Q: What does PBEsol give for a neutral carbon vacancy (V_{C}) in rock salt TiC (Ti-rich limit, 32-atom supercell)?
A: The formation energy is -0.99 eV.

Task: estimate the PBEsol result for a neutral S-on-Se antisite in NbWS2Se2 (P-6m2) (24-atom cell, from the pure elements) (remark: doubtful: it includes the strain energy of another functional's geometry).
Answer: formation energy -0.49 eV

Q: What does PBE give for a neutral strontium vacancy (V_{Sr}) in hexagonal Ga2Sr (No. 191) (Sr-rich limit, 24-atom supercell) (remark: doubtful: it includes the strain energy of another functional's geometry)?
A: The formation energy is 3.16 eV.

Task: estimate the PBEsol result for a neutral mercury vacancy (V_{Hg}) in stannite HgCu2GeS4 ((001) biaxial strain ε = +1.5%, 32-atom cell, relative to the pure elements).
Answer: formation energy 1.17 eV

Q: What does PBEsol give for a neutral Si-on-C antisite (4-fold site) in WSiC2 (P63mc) (32-atom cell, from the pure elements)?
A: The formation energy is 1.13 eV.

Task: estimate the PW91 result for a neutral Ge vacancy (next to 3 Ge and 1 Sn) in SnGe3 (Fmm2) (32-atom cell, Sn-rich) (remark: doubtful: it includes the strain energy of another functional's geometry).
Answer: formation energy 1.20 eV

Task: estimate the LDA result for a neutral Se vacancy (site 1 of 5) in Ge2InSbSe5 (P3m1) (36-atom cell, from the pure elements) (remark: doubtful: it includes the strain energy of another functional's geometry).
Answer: formation energy 1.58 eV

Q: What does WC give for a neutral germanium-on-hafnium antisite defect (Ge_{Hf}) in tetragonal HfGeO4 (No. 88) (24-atom cell, chemical potentials of the pure elements) (remark: doubtful: it includes the strain energy of another functional's geometry)?
A: The formation energy is 8.27 eV.